{"formula": "MgNi7Al16O32", "sg": "Cm", "xc": "r2SCAN+U", "formation energy [eV/atom]": -2.81}
{"formula": "LuInO3", "sg": "Ibca", "xc": "r²SCAN", "cell volume per atom [Å3/atom]": 13.5}